DD-PBE0 on HSE06 geometries gives a vacancy of N next to a vacancy of Si in Si2N2O [Cmc21] (charge 0, spin 1/2, about C1 symmetry, nucleus: Si with 1 O at 1.62 Å and 3 N at 1.72 to 1.74 Å, 4.26 Å from the atom with the most spin) (remark: the isotropic part lacks core polarization) an isotropic ²⁹Si hyperfine coupling a of 1.74 MHz and an axial ²⁹Si hyperfine coupling b (A∥ = a + 2b) of -0.17 MHz.
PBEsol on HSE06 geometries predicts that an O_N-Mg_Si pair in beta-Si₃N₄ (charge +1, spin 1, on the N site with 3 Si at a mean 1.74 Å, about C1 symmetry, nucleus: Si with 4 N at 1.71 to 1.74 Å, 1.74 Å from the atom with the most spin) (remark: the isotropic part lacks core polarization) has an isotropic ²⁹Si hyperfine coupling a of 10.7 MHz and an axial ²⁹Si hyperfine coupling b (A∥ = a + 2b) of -0.13 MHz.